DFT results

| Crystal | Symmetry | Theory | Result |
|---|---|---|---|
| BaMnGaF7 | C2/c | HSE06 hybrid DFT | computed lowest direct bandgap 5.31 eV |
| monoclinic C10H22Cl2CuN2 | C2, No. 5 | HSE06 hybrid DFT | computed lowest direct bandgap 3.07 eV |
| tetragonal YAuSe2 | P-42_1m, No. 113 | HSE06 hybrid DFT | computed lowest direct bandgap 1.16 eV; computed band gap in the presence of spin-orbit coupling 1.13 eV; computed lowest direct energy gap with spin–orbit effects 1.13 eV |
| triclinic Li5Ni3Co2O10 | P-1, No. 2 | HSE06 hybrid DFT | computed lowest direct bandgap 1.45 eV |